First-principles data

formula & symmetry & system & theory & remark & d$_{min}$(Nb–N) at peak stress (neighbor pairs of the unstrained lattice) [Å] & d$_{max}$(Nb–N) at peak stress over pairs that are neighbors at zero strain [Å] \\
\hline
NbN & Fm-3m & under a constant hydrostatic tension of 2 GPa, in tension along [111], other stresses relaxed, stress and strain counted from the hydrostatic state & r²SCAN & in r2SCAN the structure is unstable, or nearly so, even before it's strained & 2.52 & 2.52 \\